crystal, system, theory, remark, result
"silicon-doped HfO2 in the polar Pca2_1 phase, Si on 6.25% of cation sites", "(001) epitaxial film, biaxial strain of -1%, alloy modelled by one Hf30Si2O64 SQS, spatially uniform switching via a tetragonal structure", HSE06 on r²SCAN+rVV10 geometries, not checked against measurements; the tetragonal structure is distorted, switching barrier 48.6 meV per formula unit
Zn/Si co-substituted wurtzite AlN with cation-site fractions of 8.33% Zn and 8.33% Si, "ε = +2% (biaxial), (0001) film, Al40Zn4Si4N48 SQS supercell, collective wurtzite-to-wurtzite inversion via the layered-hexagonal geometry", r²SCAN, not checked against measurements, "switching barrier 321.8 meV per formula unit; energy of the reversed state relative to the start, with the dopants left in place 0.8 meV per formula unit; spontaneous polarization (half the charge switched along c) 127.3 μC/cm²"
Zn/Ti co-substituted wurtzite GaN with cation-site fractions of 12.5% Zn and 12.5% Ti, "stress-free, one Ga36Zn6Ti6N48 SQS, most favourable unconstrained ferroelectric reversal path identified in a cell of 48 f.u.", r²SCAN, not checked against measurements, switching barrier 92.1 meV per formula unit
Zn-doped wurtzite AlN with 12.5% cation substitution and compensating N vacancies on 4.17% of N sites, "stress-free, one Al42Zn6N46 SQS, most favourable unconstrained ferroelectric reversal path identified in a cell of 48 f.u.", r²SCAN, not checked against measurements, switching barrier 75.1 meV per formula unit
"aluminum-doped Hf0.5Zr0.5O2 in the polar Pca2_1 phase, Al on 6.25% of cation sites with compensating V_O on 1.56% of O sites", "(111) epitaxial film, biaxial strain of 0%, alloy modelled by one Hf15Zr15Al2O63 SQS, spatially uniform switching via a tetragonal structure", r²SCAN, not checked against measurements; the tetragonal structure is distorted, "switching barrier 47.0 meV per formula unit; energy of the reversed state relative to the start, with the dopants left in place 35.3 meV per formula unit; spontaneous polarization (half the charge switched along c) 40.3 μC/cm²"
"Pca2_1 ZrO2:(La,Ti) with 6.25% La and 3.12% Ti on the cation sublattice and 1.56% charge-compensating V_O on the O sublattice", "zero stress, single Zr29La2TiO63 SQS cell, homogeneous polarization switching with polar and spacer layers interchanged", r²SCAN, not checked against measurements, "switching barrier 22.7 meV per formula unit; energy of the reversed state relative to the start, with the dopants left in place -1.6 meV per formula unit; spontaneous polarization (half the charge switched along c) 44.7 μC/cm²"
Mg/Ti co-substituted wurtzite AlN with cation-site fractions of 8.33% Mg and 8.33% Ti, "zero stress, single Al40Mg4Ti4N48 SQS, homogeneous polarization switching via the nonpolar h-BN-like phase", r²SCAN, not checked against measurements, "switching barrier 152.5 meV per formula unit; energy of the reversed state relative to the start, with the dopants left in place 5.8 meV per formula unit; spontaneous polarization (half the charge switched along c) 128.9 μC/cm²"
Y-doped wurtzite Al0.75Sc0.25N with Y on 16.7% of cation sites, "ε = -1% (biaxial), (0001) film, Al28Sc12Y8N48 SQS supercell, collective wurtzite-to-wurtzite inversion via the layered-hexagonal geometry", HSE06 on r²SCAN+rVV10 geometries, not checked against measurements, switching barrier 291.2 meV per formula unit
Sc-doped wurtzite GaN with Sc on 33.3% of cation sites, "ε = 0% (biaxial), (0001) film, Ga32Sc16N48 SQS supercell, collective wurtzite-to-wurtzite inversion via the layered-hexagonal geometry", GGA-PBEsol, not checked against measurements, "switching barrier 300.1 meV per formula unit; energy of the reversed state relative to the start, with the dopants left in place 0.5 meV per formula unit"
wurtzite GaN with Ca on 8.33% of the cation sites and Hf on 8.33% of the cation sites, "stress-free, one quasi-random Ga40Ca4Hf4N48 cell, lowest unconstrained path found for polarization reversal in 48 formula units", GGA-PBEsol, not checked against measurements, switching barrier 86.6 meV per formula unit
Sc-doped wurtzite AlN with Sc on 8.33% of cation sites, "(0001) film under 0% biaxial strain, one quasirandom Al44Sc4N48 supercell, lowest of the unconstrained polarization-reversal paths found, 48 f.u. reversed", GGA-PBEsol, not checked against measurements, switching barrier 81.6 meV per formula unit
polar orthorhombic HfO2 (space group Pca2_1) with 12.5% of the cations replaced by Sc and 12.5% by Ta, "zero stress, single Hf24Sc4Ta4O64 SQS cell, homogeneous polarization switching with polar and spacer layers interchanged", LDA, not checked against measurements, "switching barrier 115.4 meV per formula unit; energy of the reversed state relative to the start, with the dopants left in place 1.9 meV per formula unit; spontaneous polarization (half the charge switched along c) 57.7 μC/cm²"
polar orthorhombic (Pca21) HfO2 with Gd on 3.12% of the cation sites and F on 1.56% of the anion sites, "stress-free, one quasi-random Hf31GdO63F cell, uniform polarization reversal with the polar and spacer layers swapping roles", r²SCAN+rVV10, not checked against measurements; another path to the same state is lower, switching barrier 94.9 meV per formula unit
"cerium-doped ZrO2 in the polar Pca2_1 phase, Ce on 18.8% of cation sites", "stress-free, one Zr26Ce6O64 SQS, most favourable unconstrained ferroelectric reversal path identified in a cell of 32 f.u.", HSE06 on r²SCAN+rVV10 geometries, not checked against measurements, switching barrier 9.2 meV per formula unit
polar orthorhombic (Pca21) ZrO2 with Ba on 3.12% of the cation sites and compensating vacancies on 1.56% of the O sites, "(111) film at -3% biaxial strain, one quasi-random Zr31BaO63 cell, uniform polarization reversal with oxygen crossing the cation planes, through Pbcm", HSE06 on r²SCAN+rVV10 geometries, not checked against measurements, switching barrier 122.9 meV per formula unit
In-doped wurtzite AlN with In on 33.3% of cation sites, "ε = +2% (biaxial), (0001) film, Al32In16N48 SQS supercell, collective wurtzite-to-wurtzite inversion via the layered-hexagonal geometry", r²SCAN, not checked against measurements, "switching barrier 397.3 meV per formula unit; energy of the reversed state relative to the start, with the dopants left in place -0.1 meV per formula unit; spontaneous polarization (half the charge switched along c) 116.7 μC/cm²"
wurtzite GaN with Gd on 16.7% of the cation sites, "(0001) film at -3% biaxial strain, one quasi-random Ga40Gd8N48 cell, lowest unconstrained path found for polarization reversal in 48 formula units", r²SCAN+rVV10, not checked against measurements, switching barrier 99.3 meV per formula unit
orthorhombic Pca2_1 Hf0.5Zr0.5O2:Y (6.25% of cation sites) with compensating vacancies on 1.56% and additional uncompensated vacancies on 3.12% of the O sites, "zero stress, single Hf15Zr15Y2O61 SQS, homogeneous polarization switching via the tetragonal phase", HSE06 on r²SCAN+rVV10 geometries, not checked against measurements, switching barrier 41.0 meV per formula unit
"ZrO2, polar orthorhombic phase (Pca21)", "-3% biaxially strained (001) film, homogeneous polarization reversal along the T-phase path", r²SCAN, not checked against measurements, switching barrier 48.1 meV per formula unit; spontaneous polarization (half the charge switched along c) 62.9 μC/cm²
"HfO2, polar orthorhombic phase (Pca21)", "+2% biaxially strained (101) film, homogeneous polarization reversal along the T-phase path", GGA-PBEsol, not checked against measurements, switching barrier 60.5 meV per formula unit; spontaneous polarization (half the charge switched along c) 49.2 μC/cm²
"wurtzite Al0.75Sc0.25N doped with Ge (6.25% of cation sites), charge-compensated by cation vacancies (2.08% of cation sites)", "zero stress, single Al32Sc12Ge3N48 SQS, homogeneous polarization switching via the nonpolar h-BN-like phase", GGA-PBEsol, not checked against measurements, "switching barrier 103.7 meV per formula unit; energy of the reversed state relative to the start, with the dopants left in place 4.1 meV per formula unit; spontaneous polarization (half the charge switched along c) 115.1 μC/cm²"
Ga-doped wurtzite Al0.67Sc0.33N with Ga on 16.7% of cation sites, "(0001) film under -3% biaxial strain, one quasirandom Al24Sc16Ga8N48 supercell, lowest of the unconstrained polarization-reversal paths found, 48 f.u. reversed", LDA, not checked against measurements, switching barrier 81.5 meV per formula unit
Gd-doped wurtzite Al0.83Sc0.17N with Gd on 8.33% of cation sites, "stress-free, one Al36Sc8Gd4N48 SQS, most favourable unconstrained ferroelectric reversal path identified in a cell of 48 f.u.", LDA, not checked against measurements, switching barrier 64.0 meV per formula unit
"Pca2_1 Hf0.5Zr0.5O2:(Al,Ge) with 6.25% Al and 3.12% Ge on the cation sublattice and 1.56% charge-compensating V_O on the O sublattice", "stress-free, one Zr15Hf14Al2GeO63 SQS, most favourable unconstrained ferroelectric reversal path identified in a cell of 32 f.u.", GGA-PBEsol, not checked against measurements, switching barrier 22.3 meV per formula unit